Relaxed structures from a DFT study of these cases:
- C on O's site with added H near the interface of amorphous Al2O3 on β-Ga2O3(-201)
- C on O's site near the interface of amorphous Al2O3 on β-Ga2O3(-201)

They can include metastable forms and reference structures, such as a clean host or a free molecule. Learned potentials proposed many of the starting structures, and made any amorphous part.

A periodic cell (Al48CGa60HO161, charge +1), relaxed in r2SCAN:
271
Lattice="10.5862 0 0 0.3246 10.5813 0 0 0 25.3893" pbc="T T T"
Al 0.447 9.925 0.021
Ga 5.957 8.665 0.114
Ga 3.668 6.64 0.198
Ga 9.872 2.24 0.345
Ga 7.813 0.123 0.407
Ga 1.683 4.221 0.431
O 3.37 4.838 0.828
O 5.435 6.921 0.777
O 7.589 9.056 1.038
O 0.975 2.665 1.1
O 0.387 5.494 1.084
O 4.751 9.931 1.1
O 9.578 0.448 1.184
O 3.886 1.893 1.24
O 6.21 3.996 1.168
O 8.375 6.101 1.172
O 6.647 1.407 1.281
O 2.599 7.67 1.272
O 10.467 8.46 1.309
O 1.829 10.414 1.318
O 8.821 3.35 1.444
Ga 6.442 5.862 2.002
Ga 4.342 3.732 2.071
Ga 3.203 9.25 2.145
Ga 2.062 1.572 2.22
Ga 1.027 7.158 2.221
Ga 8.676 7.993 2.172
Ga 5.06 0.764 2.412
Ga 7.266 2.862 2.485
Ga 9.373 4.908 2.484
Ga 10.824 10.088 2.628
O 4.937 5.276 3.124
O 7.11 7.321 3.148
O 2.776 3.164 3.16
O 3.291 0.357 3.284
O 9.882 6.664 3.271
O 5.516 2.493 3.358
O 7.672 4.582 3.396
O 2.064 6.005 3.414
O 4.27 8.161 3.409
O 1.474 8.795 3.386
O 0.601 1.058 3.507
O 9.245 9.404 3.453
O 6.433 10.219 3.508
O 10.505 3.905 3.627
O 8.298 1.744 3.653
Ga 3.778 6.466 3.931
Ga 1.671 4.322 4.01
Ga 5.974 8.494 3.994
Ga 7.776 0.056 4.134
Ga 9.98 2.235 4.186
Ga 3.147 0.491 5.134
Ga 9.749 6.81 5.129
Ga 5.389 2.587 5.212
Ga 7.548 4.704 5.229
Ga 1.372 8.896 5.218
O 4.849 0.907 5.701
O 0.845 7.219 5.735
O 3.045 9.395 5.739
O 9.247 5.141 5.803
O 7.069 3.045 5.887
O 4.224 3.788 5.935
O 1.544 4.449 5.893
O 6.395 5.912 5.935
O 3.655 6.572 5.852
O 8.586 7.961 5.94
O 5.844 8.652 5.883
O 10.775 10.113 5.92
O 7.653 0.178 5.98
O 2.011 1.69 5.96
O 9.787 2.423 6.08
Ga 10.483 4.124 6.825
Ga 4.826 5.351 6.917
Ga 4.082 8.307 6.919
Ga 9.234 9.484 6.936
Ga 6.195 10.373 6.926
Ga 0.485 1.062 6.972
Ga 2.699 3.201 6.97
Ga 1.915 6.221 6.965
Ga 7.038 7.415 6.968
Ga 8.017 1.848 7.066
O 9.342 0.643 7.906
O 6.417 1.306 7.968
O 0.846 2.886 8.006
O 3.086 4.988 7.975
O 0.344 5.589 7.986
O 5.279 7.088 7.969
O 2.535 7.732 7.966
O 7.46 9.145 7.962
O 4.679 9.818 7.973
O 3.669 2.132 8.199
O 5.801 4.301 8.202
O 8.094 6.254 8.198
O 10.273 8.418 8.183
O 1.844 10.573 8.188
Ga 5.356 2.596 8.745
Ga 3.212 0.437 8.763
O 8.152 3.041 8.824
Ga 9.765 6.759 8.818
Ga 1.366 8.892 8.778
Ga 7.389 4.766 8.967
Ga 9.336 0.734 9.764
Ga 5.157 7.296 9.835
Ga 7.361 9.369 9.815
Ga 0.788 3.071 9.888
Ga 3.004 5.164 9.854
C 8.171 2.255 10.106
O 0.4 1.324 10.355
O 2.501 3.489 10.4
O 4.691 5.619 10.435
O 6.865 7.698 10.389
O 9.086 9.703 10.361
O 5.889 0.014 10.551
O 3.138 0.646 10.607
H 9.043 2.66 10.615
O 5.281 2.811 10.612
O 1.864 6.383 10.639
O 4.023 8.496 10.609
O 1.263 9.09 10.626
O 10.241 4.314 10.672
O 9.666 6.989 10.675
O 7.443 5.001 10.787
Ga 6.622 1.614 11.374
Ga 1.392 0.302 11.634
Ga 4.678 10.06 11.625
Ga 3.562 2.432 11.659
Ga 0.321 5.835 11.688
Ga 2.494 7.918 11.655
Ga 10.113 8.748 11.683
Ga 5.688 4.611 11.778
Ga 7.861 6.753 11.753
Ga 8.667 3.929 11.903
O 1.992 1.853 12.62
O 10.714 10.332 12.602
O 7.563 0.56 12.692
O 4.715 1.194 12.68
O 4.135 3.993 12.674
O 8.527 8.27 12.673
O 2.877 9.638 12.668
O 9.73 2.629 12.785
O 6.967 3.39 12.751
O 9.131 5.532 12.845
O 6.318 6.155 12.754
O 0.696 7.564 12.789
O 5.706 8.976 12.807
O 1.319 4.731 12.863
O 3.478 6.89 12.945
Ga 9.24 0.951 13.34
Ga 0.845 3.045 13.387
Ga 7.37 9.492 13.381
Ga 2.986 5.199 13.478
Ga 5.155 7.365 13.493
Al 2.796 9.772 14.441
Al 4.665 1.25 14.477
Al 6.889 3.416 14.56
Al 0.577 7.682 14.614
Al 9.15 5.557 14.673
O 4.455 10.191 14.927
O 6.296 1.787 14.964
O 1.296 0.291 15.133
O 8.562 3.916 15.062
O 0.209 6.018 15.137
O 9.085 1.017 15.165
O 0.738 2.953 15.208
O 5.67 4.572 15.214
O 2.177 8.274 15.164
O 7.264 9.57 15.224
O 3.529 2.347 15.337
O 2.896 5.094 15.28
O 8.01 6.735 15.341
O 5.326 7.432 15.328
O 9.992 8.793 15.395
Al 6.424 6.124 15.935
Al 1.863 1.757 16.003
Al 7.293 0.72 16.113
Al 4.071 3.924 16.102
Al 9.645 2.771 16.21
Al 5.562 9.113 16.164
Al 10.505 10.395 16.166
Al 8.467 8.338 16.436
Al 1.373 5.194 16.461
O 7.959 2.309 17.026
Al 2.346 8.351 16.976
O 5.643 0.178 17.056
O 0.101 1.415 17.116
O 10.479 4.21 17.181
O 8.717 10.24 17.228
O 6.752 8.131 17.329
O 3.952 9.098 17.259
O 2.646 4.186 17.43
O 6.928 5.281 17.395
O 1.516 6.817 17.352
O 1.044 9.503 17.443
O 2.603 1.082 17.545
O 5.094 3.533 17.663
O 9.316 7.216 17.704
Al 4.091 0.186 17.916
Al 6.972 3.426 18.088
Al 1.074 0.47 18.285
Al 8.217 5.961 18.362
Al 3.807 4.12 18.725
Al 0.331 7.431 18.698
Al 7.784 0.537 18.828
Al 10.216 4.113 18.915
O 8.463 4.267 18.978
Al 6.618 8.28 19.11
O 6.628 1.925 19.159
O 10.701 5.753 19.556
O 2.099 7.919 19.625
O 4.37 0.452 19.668
O 4.167 5.565 19.663
O 7.478 6.817 19.717
O 4.916 8.342 19.712
O 7.537 9.637 19.711
O 9.137 0.692 19.892
O 0.46 2.874 19.851
O 10.298 8.594 19.924
O 1.163 0.186 19.952
O 3.486 2.94 20
Al 3.6 7.179 20.117
Al 5.219 2.068 20.279
Al 1.936 3.062 20.814
Al 1.229 9.118 20.844
Al 4.406 9.717 20.793
Al 10.52 1.279 20.902
Al 9.052 9.603 20.868
O 5.812 3.719 20.972
Al 5.022 5.297 21.338
Al 0.322 5.815 21.306
Al 7.981 6.492 21.389
O 1.658 4.65 21.669
O 9.235 5.233 21.841
O 4.078 6.859 21.804
O 2.907 9.43 21.768
O 8.642 8.027 21.925
O 10.598 10.242 21.923
O 5.396 1.473 21.978
O 1.565 1.821 21.954
O 0.9 7.314 22.005
O 6.402 6.236 22.07
O 5.533 9.315 22.087
O 9.49 2.207 22.243
O 8.139 10.545 22.321
Al 6.155 0.063 22.745
Al 5.602 3.133 22.762
O 4.285 4.405 22.771
Al 5.476 7.636 22.819
Al 8.886 3.733 22.898
Al 9.256 0.639 23.21
Al 2.641 4.746 23.166
O 7.188 3.698 23.497
Al 3.095 9.399 23.555
Al 1.729 1.705 23.673
Al 0.97 7.358 23.734
Al 8.618 8.277 23.672
O 6.909 7.951 23.991
O 3.046 0.519 24.106
O 2.053 3.391 24.152
O 2.182 6.113 24.223
O 9.857 7.026 24.248
O 4.26 8.147 24.191
O 1.517 8.94 24.266
O 0.229 1.018 24.366
O 5.264 2.412 24.412
O 9.741 4.124 24.426
O 9.401 9.716 24.405
O 6.201 10.49 24.507
O 8.249 1.662 24.689
Al 4.485 0.961 25.137
Al 6.817 2.868 25.139
Al 9.574 5.642 25.301

A periodic cell (Al48CGa60HO161, charge -1), relaxed in r2SCAN:
271
Lattice="10.5862 0 0 0.3246 10.5813 0 0 0 25.3893" pbc="T T T"
Al 0.462 9.936 0.026
Ga 5.971 8.681 0.123
Ga 3.684 6.654 0.215
Ga 9.878 2.254 0.345
Ga 7.829 0.145 0.415
Ga 1.693 4.234 0.447
O 3.385 4.852 0.816
O 5.454 6.936 0.776
O 7.61 9.073 1.024
O 0.986 2.667 1.077
O 0.405 5.518 1.062
O 4.765 9.95 1.095
O 9.594 0.468 1.171
O 3.882 1.908 1.235
O 6.205 4.02 1.16
O 8.392 6.134 1.155
O 6.652 1.435 1.257
O 2.612 7.692 1.269
O 10.494 8.49 1.296
O 1.852 10.427 1.303
O 8.806 3.39 1.394
Ga 6.458 5.881 2.023
Ga 4.344 3.759 2.089
Ga 2.081 1.597 2.225
Ga 1.047 7.182 2.238
Ga 8.696 8.021 2.177
Ga 3.216 9.27 2.164
Ga 5.068 0.789 2.42
Ga 7.269 2.899 2.485
Ga 9.382 4.948 2.476
Ga 10.849 10.107 2.626
O 4.943 5.305 3.126
O 7.125 7.357 3.144
O 2.765 3.209 3.151
O 9.903 6.716 3.247
O 3.318 0.377 3.289
O 5.504 2.521 3.33
O 7.67 4.639 3.354
O 2.087 6.021 3.409
O 4.299 8.173 3.399
O 1.503 8.823 3.387
O 9.26 9.443 3.432
O 0.633 1.078 3.466
O 10.536 3.924 3.54
O 6.461 10.241 3.485
O 8.337 1.755 3.569
Ga 3.792 6.489 3.967
Ga 5.992 8.526 4.018
Ga 7.796 0.096 4.138
Ga 10.015 2.265 4.133
Ga 1.667 4.355 4.072
Ga 9.767 6.878 5.128
Ga 3.202 0.512 5.154
Ga 5.379 2.645 5.2
Ga 7.567 4.771 5.214
Ga 1.407 8.933 5.235
O 4.907 0.945 5.688
O 7.087 3.072 5.714
O 9.283 5.198 5.697
O 0.875 7.255 5.709
O 3.094 9.41 5.72
O 2.071 1.721 5.934
O 4.227 3.842 5.937
O 1.505 4.484 5.927
O 6.413 5.963 5.94
O 3.677 6.598 5.863
O 8.608 8.051 5.917
O 5.869 8.7 5.891
O 10.809 10.155 5.904
O 7.683 0.251 5.966
O 9.883 2.398 5.967
Ga 0.519 1.12 6.943
Ga 4.109 8.347 6.949
Ga 9.253 9.577 6.943
Ga 8.111 2.026 6.992
Ga 2.681 3.249 6.985
Ga 10.297 4.14 6.982
Ga 4.862 5.377 6.957
Ga 1.908 6.227 6.963
Ga 7.063 7.489 6.968
Ga 6.263 10.479 6.968
O 9.362 0.734 7.885
O 2.536 7.775 7.946
O 6.539 1.456 7.961
O 0.919 2.896 7.978
O 8.723 3.585 7.967
O 3.115 5.018 7.99
O 0.353 5.662 7.987
O 5.286 7.12 7.979
O 7.471 9.23 7.97
O 4.718 9.892 7.961
O 1.57 0.035 8.154
O 3.733 2.175 8.186
O 5.91 4.311 8.2
O 8.105 6.417 8.194
O 10.304 8.499 8.156
Ga 3.241 0.5 8.77
Ga 5.407 2.643 8.802
Ga 7.588 4.761 8.821
Ga 9.79 6.851 8.801
Ga 1.39 8.958 8.772
Ga 9.222 0.885 9.728
Ga 7.369 9.371 9.85
Ga 0.774 3.03 9.857
Ga 2.986 5.144 9.872
Ga 5.181 7.248 9.86
O 0.378 1.301 10.321
O 9.097 9.738 10.328
O 2.481 3.464 10.393
O 4.675 5.584 10.444
O 6.87 7.694 10.411
O 3.122 0.629 10.622
O 5.222 2.798 10.645
O 10.265 4.284 10.621
O 3.997 8.427 10.616
O 1.264 9.088 10.627
O 6.138 10.513 10.586
C 8.11 2.043 10.708
O 7.454 4.97 10.667
O 1.837 6.346 10.661
O 9.68 6.993 10.657
H 8.644 1.502 11.497
Ga 1.342 0.294 11.62
Ga 6.465 1.493 11.581
Ga 8.675 3.67 11.622
Ga 4.628 9.971 11.625
Ga 3.528 2.424 11.656
Ga 5.704 4.532 11.748
Ga 0.267 5.773 11.688
Ga 7.883 6.638 11.707
Ga 2.45 7.876 11.66
Ga 10.077 8.751 11.653
O 1.986 1.818 12.643
O 10.686 10.312 12.625
O 4.736 1.178 12.702
O 4.104 3.97 12.68
O 6.31 6.107 12.715
O 8.525 8.178 12.662
O 2.866 9.622 12.669
O 6.878 3.4 12.805
O 9.118 5.427 12.774
O 0.682 7.552 12.782
O 1.298 4.701 12.878
O 5.662 8.923 12.86
O 7.47 0.44 12.957
O 9.724 2.641 12.963
O 3.444 6.867 12.969
Ga 9.198 0.929 13.376
Ga 0.846 3.017 13.428
Ga 7.359 9.332 13.437
Ga 2.964 5.168 13.472
Ga 5.144 7.284 13.482
Al 2.791 9.753 14.436
Al 4.68 1.229 14.502
Al 6.867 3.412 14.562
Al 9.126 5.491 14.595
Al 0.557 7.648 14.592
O 4.448 10.177 14.958
O 6.287 1.786 15.051
O 8.525 3.889 15.142
O 10.763 5.983 15.124
O 1.297 0.264 15.16
O 9.088 1 15.223
O 2.159 8.252 15.157
O 0.774 2.956 15.271
O 5.645 4.558 15.25
O 2.877 5.067 15.285
O 8.006 6.683 15.329
O 5.317 7.386 15.333
O 7.259 9.474 15.287
O 3.535 2.32 15.362
O 9.988 8.763 15.401
Al 6.424 6.092 15.949
Al 1.874 1.73 16.023
Al 7.311 0.671 16.116
Al 4.062 3.911 16.106
Al 9.641 2.736 16.232
Al 5.561 9.059 16.173
Al 10.498 10.361 16.184
Al 1.347 5.147 16.44
Al 8.458 8.298 16.426
Al 2.341 8.31 16.955
O 5.656 0.118 17.093
O 0.111 1.378 17.147
O 7.982 2.228 17.132
O 10.465 4.187 17.208
O 8.729 10.19 17.242
O 6.742 8.061 17.349
O 3.945 9.052 17.269
O 2.641 4.169 17.443
O 6.923 5.248 17.417
O 1.507 6.784 17.35
O 1.042 9.454 17.463
O 2.613 1.042 17.561
O 5.089 3.509 17.687
O 9.31 7.195 17.711
Al 4.097 0.142 17.925
Al 6.967 3.407 18.112
Al 1.085 0.425 18.289
Al 8.207 5.948 18.369
Al 3.803 4.113 18.731
Al 0.328 7.428 18.684
Al 7.796 0.566 18.799
Al 10.209 4.111 18.934
O 8.457 4.264 19.014
Al 6.629 8.281 19.114
O 6.614 1.922 19.198
O 10.705 5.753 19.565
O 2.102 7.907 19.639
O 4.358 0.446 19.679
O 4.171 5.56 19.67
O 7.481 6.816 19.729
O 4.924 8.342 19.719
O 7.543 9.648 19.702
O 9.14 0.696 19.89
O 0.457 2.88 19.875
O 10.298 8.589 19.925
O 1.166 0.175 19.962
O 3.482 2.944 20.019
Al 3.609 7.177 20.115
Al 5.203 2.067 20.291
Al 1.933 3.071 20.831
Al 4.407 9.712 20.801
Al 10.523 1.278 20.9
Al 1.227 9.105 20.853
Al 9.049 9.616 20.855
O 5.81 3.722 20.987
Al 5.028 5.301 21.347
Al 0.327 5.827 21.31
Al 7.987 6.5 21.396
O 1.663 4.663 21.681
O 9.241 5.244 21.845
O 4.088 6.865 21.804
O 2.911 9.429 21.777
O 8.642 8.039 21.926
O 10.597 10.245 21.921
O 5.386 1.478 21.99
O 1.572 1.824 21.963
O 0.902 7.329 22.008
O 6.409 6.24 22.081
O 5.542 9.318 22.088
O 9.494 2.213 22.238
O 8.14 10.557 22.316
Al 6.158 0.072 22.747
Al 5.608 3.139 22.774
O 4.292 4.418 22.783
Al 5.484 7.644 22.827
Al 8.891 3.738 22.898
Al 9.26 0.646 23.212
Al 2.648 4.759 23.178
O 7.196 3.706 23.5
Al 3.104 9.41 23.563
Al 1.74 1.717 23.685
Al 0.978 7.371 23.74
Al 8.626 8.29 23.675
O 6.917 7.961 23.993
O 3.058 0.53 24.106
O 2.065 3.404 24.156
O 2.194 6.134 24.217
O 9.864 7.038 24.24
O 4.269 8.157 24.19
O 1.526 8.953 24.262
O 0.238 1.025 24.357
O 5.276 2.42 24.417
O 9.761 4.144 24.405
O 9.413 9.726 24.398
O 6.204 10.498 24.502
O 8.261 1.668 24.674
Al 4.495 0.969 25.149
Al 6.827 2.88 25.156
Al 9.587 5.652 25.295

A periodic cell (Al48CGa60HO161, charge +3), relaxed in r2SCAN:
271
Lattice="10.5862 0 0 0.3246 10.5813 0 0 0 25.3893" pbc="T T T"
Al 0.476 9.945 0.017
Ga 5.986 8.68 0.118
Ga 3.695 6.658 0.188
Ga 9.901 2.268 0.332
Ga 7.85 0.137 0.421
Ga 1.709 4.243 0.42
O 3.393 4.86 0.836
O 5.458 6.944 0.799
O 1.005 2.687 1.103
O 0.41 5.519 1.079
O 7.605 9.083 1.075
O 4.786 9.939 1.125
O 9.612 0.472 1.197
O 3.907 1.909 1.243
O 6.239 4.005 1.161
O 8.4 6.115 1.167
O 6.674 1.405 1.308
O 2.632 7.677 1.284
O 10.5 8.492 1.326
O 1.874 10.429 1.312
O 8.865 3.358 1.468
Ga 6.48 5.869 1.985
Ga 4.36 3.755 2.071
Ga 3.231 9.267 2.135
Ga 2.112 1.597 2.204
Ga 1.059 7.168 2.212
Ga 8.718 8.017 2.17
Ga 5.104 0.778 2.4
Ga 7.295 2.884 2.47
Ga 9.406 4.942 2.468
Ga 10.869 10.102 2.619
O 4.976 5.293 3.134
O 2.807 3.191 3.187
O 7.162 7.325 3.158
O 3.358 0.382 3.302
O 9.915 6.713 3.258
O 5.54 2.513 3.355
O 7.698 4.605 3.385
O 2.084 6.042 3.444
O 4.289 8.192 3.431
O 1.524 8.827 3.4
O 0.678 1.062 3.492
O 9.285 9.444 3.488
O 10.547 3.96 3.596
O 6.453 10.261 3.586
O 8.327 1.788 3.677
Ga 3.807 6.486 3.91
Ga 6.011 8.504 3.927
Ga 1.696 4.356 4.04
Ga 7.818 0.104 4.141
Ga 10.054 2.27 4.059
Ga 3.228 0.526 5.127
Ga 9.783 6.889 5.105
Ga 5.405 2.656 5.182
Ga 7.599 4.748 5.208
Ga 1.43 8.947 5.219
O 4.916 0.985 5.8
O 9.284 5.231 5.769
O 0.861 7.297 5.771
O 3.098 9.457 5.803
O 9.956 2.405 5.941
O 7.07 3.083 5.884
O 4.258 3.849 5.942
O 1.524 4.503 5.928
O 6.447 5.947 5.947
O 3.685 6.613 5.859
O 8.626 8.064 5.943
O 5.867 8.645 5.86
O 10.825 10.159 5.945
O 7.634 0.325 6.049
O 2.122 1.715 5.976
Ga 6.24 10.277 6.743
Ga 0.565 1.119 6.926
Ga 8.312 2.06 6.879
Ga 2.697 3.279 6.941
Ga 4.871 5.406 6.899
Ga 1.932 6.239 6.934
Ga 7.107 7.434 6.944
Ga 4.099 8.313 6.933
Ga 10.364 4.171 6.96
Ga 9.296 9.563 6.956
O 9.358 0.745 7.909
O 0.945 2.894 7.982
O 8.815 3.556 8.018
O 3.144 5.02 7.984
O 0.42 5.645 8.046
O 5.309 7.162 7.974
O 2.57 7.765 7.987
O 7.483 9.247 7.958
O 4.807 9.966 8.026
O 1.547 0.055 8.209
O 3.775 2.213 8.18
O 5.933 4.405 8.205
O 8.141 6.426 8.235
O 10.302 8.514 8.227
Ga 3.209 0.556 8.735
Ga 7.651 4.755 8.803
Ga 9.844 6.831 8.817
Ga 1.416 8.945 8.787
O 6.86 1.879 8.92
Ga 5.189 2.969 8.97
H 5.587 10.273 9.496
Ga 9.246 0.816 9.769
Ga 0.716 3.079 9.832
Ga 2.906 5.192 9.837
Ga 5.127 7.244 9.84
Ga 7.488 9.146 9.811
C 7.458 1.681 10.027
O 0.276 1.368 10.38
O 2.424 3.502 10.387
O 4.616 5.582 10.424
O 6.862 7.556 10.4
O 9.091 9.727 10.394
O 6.078 10.302 10.361
O 3.131 0.654 10.607
O 1.784 6.388 10.643
O 3.972 8.437 10.614
O 1.257 9.112 10.64
O 10.157 4.269 10.659
O 7.443 4.743 10.674
O 9.644 6.988 10.684
O 5.117 2.898 10.778
Ga 1.321 0.286 11.615
Ga 3.43 2.48 11.702
Ga 0.272 5.812 11.692
Ga 2.438 7.886 11.681
Ga 10.097 8.731 11.715
Ga 4.55 9.967 11.684
Ga 6.399 1.708 11.819
Ga 5.592 4.601 11.78
Ga 7.863 6.687 11.773
Ga 8.676 3.899 11.881
O 1.925 1.819 12.62
O 10.684 10.309 12.62
O 7.5 0.445 12.713
O 4.732 1.156 12.686
O 9.649 2.552 12.719
O 6.293 6.096 12.705
O 8.496 8.226 12.668
O 2.848 9.632 12.677
O 6.932 3.335 12.781
O 4.058 3.986 12.752
O 1.252 4.687 12.848
O 9.085 5.502 12.828
O 0.675 7.551 12.806
O 5.683 8.913 12.781
O 3.443 6.854 12.943
Ga 9.175 0.887 13.361
Ga 0.753 3.007 13.383
Ga 7.332 9.393 13.446
Ga 2.895 5.191 13.524
Ga 5.125 7.304 13.501
Al 4.632 1.223 14.545
Al 2.755 9.755 14.467
Al 6.878 3.41 14.641
Al 9.123 5.56 14.686
Al 0.548 7.677 14.651
O 6.272 1.765 14.942
O 4.426 10.158 14.902
O 8.563 3.913 15.029
O 1.259 0.285 15.129
O 10.768 6.007 15.129
O 9.04 0.993 15.169
O 0.681 2.926 15.191
O 5.65 4.574 15.234
O 2.149 8.261 15.185
O 3.49 2.338 15.343
O 2.848 5.089 15.313
O 7.972 6.73 15.331
O 5.3 7.413 15.323
O 7.227 9.535 15.261
O 9.95 8.788 15.405
Al 1.814 1.745 16.017
Al 6.401 6.13 15.982
Al 7.254 0.718 16.143
Al 4.036 3.917 16.13
Al 9.617 2.777 16.22
Al 5.522 9.092 16.189
Al 10.468 10.388 16.186
Al 1.348 5.194 16.498
Al 8.434 8.326 16.464
O 5.586 0.186 17.024
O 7.905 2.351 16.963
Al 2.314 8.349 17.017
O 0.065 1.416 17.116
O 10.463 4.201 17.184
O 6.712 8.104 17.342
O 3.925 9.096 17.26
O 8.676 10.25 17.251
O 6.928 5.267 17.412
O 1.471 6.817 17.354
O 1.009 9.512 17.446
O 2.566 1.075 17.547
O 2.628 4.182 17.454
O 5.077 3.524 17.667
O 9.286 7.206 17.711
Al 4.056 0.186 17.931
Al 6.957 3.418 18.103
Al 1.036 0.475 18.304
Al 8.217 5.934 18.392
Al 3.801 4.117 18.746
Al 0.305 7.416 18.715
Al 7.775 0.5 18.878
Al 10.212 4.09 18.929
O 8.459 4.234 18.985
O 6.629 1.898 19.145
Al 6.605 8.25 19.137
O 10.68 5.74 19.558
O 2.097 7.913 19.605
O 4.367 0.445 19.671
O 4.168 5.566 19.667
O 7.473 6.792 19.737
O 4.906 8.336 19.719
O 7.531 9.605 19.736
O 0.468 2.851 19.846
O 9.145 0.672 19.906
O 10.293 8.582 19.933
O 1.165 0.169 19.962
O 3.489 2.927 20.007
Al 3.591 7.175 20.132
Al 5.219 2.06 20.279
Al 1.94 3.052 20.819
Al 4.409 9.713 20.802
Al 10.53 1.262 20.92
Al 1.232 9.102 20.852
Al 9.059 9.58 20.894
O 5.821 3.715 20.952
Al 5.032 5.295 21.337
Al 0.326 5.81 21.31
Al 7.986 6.48 21.412
O 1.663 4.646 21.663
O 4.081 6.852 21.814
O 2.91 9.417 21.77
O 9.246 5.226 21.851
O 8.652 8.015 21.936
O 10.604 10.226 21.938
O 5.412 1.468 21.976
O 1.568 1.811 21.957
O 0.916 7.313 21.997
O 6.406 6.23 22.089
O 5.533 9.311 22.1
O 9.498 2.197 22.247
O 8.148 10.527 22.339
Al 6.161 0.058 22.754
Al 5.616 3.131 22.75
O 4.297 4.395 22.76
Al 5.484 7.631 22.83
Al 8.901 3.726 22.898
Al 9.265 0.637 23.218
Al 2.656 4.752 23.156
O 7.201 3.7 23.483
Al 3.11 9.399 23.556
Al 1.747 1.711 23.675
Al 0.989 7.363 23.729
Al 8.633 8.288 23.678
O 6.926 7.958 24.004
O 3.061 0.521 24.108
O 2.072 3.398 24.148
O 2.195 6.112 24.225
O 9.877 7.038 24.248
O 4.272 8.143 24.204
O 1.534 8.943 24.271
O 0.245 1.027 24.371
O 5.281 2.418 24.41
O 9.754 4.118 24.435
O 9.414 9.726 24.427
O 6.209 10.495 24.518
O 8.262 1.676 24.703
Al 4.496 0.975 25.129
Al 6.833 2.884 25.118
Al 9.596 5.651 25.29
